Simulation summary

Experimentally, SnS2 (P-3m1) has an ionisation energy of 6.44 eV (single crystal, 300 K, slight surface contamination, possible band bending, XPS). DFT-LDA predicts that an atomically thin sheet of 2H-tin disulfide (2 layers) has an IP of 6.83 eV.
LAK gives the (010) surface of monoclinic Ge2Sb2Te5 (GST) (Cm, monoclinic) (6.0 Å film) an IP of 4.16 eV.
HSE06@PBE gives the (11-20) surface of LiNbO2 (P63/mmc) (7.3 Å film) an IP of 3.18 eV.
GGA-PBE predicts that the (100) surface of tetragonal BiVO4 (BVO) (P4/nbm, tetragonal) (8.4 Å film) has an IP of 7.03 eV.
GGA-PBEsol gives an atomically thin sheet of Ga6Te5Se (remark: doubtful) an IP of 5.38 eV.
DFT-LDA gives the (11-20) surface of trigonal GaAlNAs (P3m1, trigonal) (3.5 Å film) an IP of 5.44 eV.
revPBE+D3(BJ) gives an atomically thin sheet of GaS (gallium(II) sulfide) an IP of 6.17 eV.
GGA-PBE predicts that the (010) surface of monoclinic TaNbO5 (P21/m, monoclinic) (5.8 Å film) has an IP of 6.21 eV.
GGA-PBE predicts that a neutral nitrogen vacancy in a sheet of BN (boron nitride) (under +1.6% of biaxial strain in its plane, 32-atom cell) has an IP of 3.05 eV.
In experiments on the (110) surface of CdTe (F-43m), the ionisation energy is 5.79 eV (single crystal, (110) face, 1x1 surface). HSE06@PBE gives the (110) surface of zinc-blende CdTe (F-43m) (11.4 Å film) an IP of 5.65 eV.
r2SCAN+D3(BJ) predicts that an atomically thin sheet of rhombohedral BiSbSeTe2 (R3m, rhombohedral) (3 layers) (remark: doubtful) has an IP of 4.47 eV.
HSE06@PBE gives the (001) surface of rutile hafnia (11.3 Å film) an IP of 6.73 eV.
PBE0@PBE gives the (11-20) surface of MgSiN2 (P3m1) (7.8 Å film) an IP of 6.11 eV.
LAK predicts that the (111) surface of diamond cubic Si (Fd-3m) (9.4 Å film, hydrogen-capped) has an IP of 5.10 eV.
HSE03 predicts that the (110) surface of Li3As (Fm-3m) (10.8 Å film) has an IP of 4.30 eV.
GGA-PBEsol gives the (11-20) surface of InGaAs2 (P3m1) (4.1 Å film) an IP of 5.43 eV.